Computed values

LaCuSb (space group P63/mmc) by DFT-r2SCAN → shear modulus 45.4 GPa, Young's modulus 112 GPa, Poisson ratio 0.24, density 7.22 g/cm³, hydrostatic bulk modulus 70.9 GPa, universal anisotropy index 0.28